{"formula": "TiMoCo4", "sg": "P-6m2", "xc": "EAM (force field)", "K_0 [GPa]": 163}
{"formula": "LiMg2Pt", "sg": "Fm-3m", "case": "-1% biaxial strain in the (111) plane", "xc": "TPSS", "near-Fermi-level density of states (DOS, window half-width ≈ 0.2 eV) [states/eV per atom]": 0.361, "Fermi velocity averaged over the Fermi surface [10⁵ m/s]": 8.308}